First-principles data

When MgZnSi2As4 in I-4 is calculated with DFT-r2SCAN (remark: doubtful: it includes the strain energy of another functional's geometry), the enthalpy of mixing ΔH_mix from the I4̄2d end members ZnSiAs₂ and MgSiAs₂ is 14.24 meV per atom.